Simulation summary

HfCp(NMe2)3 adsorbed on Si0.5Ge0.5(100)-(2×1), with one Cl on each dimer atom, coverage 0.82 per nm², intact; rev-vdW-DF2//r2SCAN+rVV10 (remark: not checked against measurements; the gap nearly closes, so it's sensitive to the cell and method; one random arrangement of the alloy); E_ads (negative for stable adsorption): -0.57 eV
BuOH adsorbed on bare monoclinic WO3(001), not dissociated, surface concentration 0.92E14 cm-2; r2SCAN+rVV10; shortest O-W bond length between adsorbate and surface: 2.25 angstrom; shortest H···acceptor distance in an O-H···O hydrogen bond from the adsorbate: 1.90 angstrom; largest change in d(C–O) from the free to the adsorbed molecule: 0.028 angstrom; largest change in d(O–H) from the free to the adsorbed molecule: 0.014 angstrom; largest change in d(C–H) from the free to the adsorbed molecule: -0.010 angstrom
gaseous RuI4, name: ruthenium tetraiodide; CCSD(T)//ωB97X-D3(BJ) (remark: not checked against measurements; a ground state's spin is unsure); adiabatic electron affinity: 3.68 eV
gadolinium and tantalum co-doped tetragonal-phase HfO2 (P42/nmc), at 12.5% and 12.5% of cation sites, respectively, unstressed, disorder represented by a single Hf24Gd4Ta4O64 quasirandom cell; r2SCAN (remark: not checked against measurements; the tetragonal cell has distorted in this method); pseudocubic short-axis length: 5.104 angstrom; intermediate edge length of the pseudocubic cell: 5.126 angstrom; maximum pseudocubic lattice parameter: 5.257 angstrom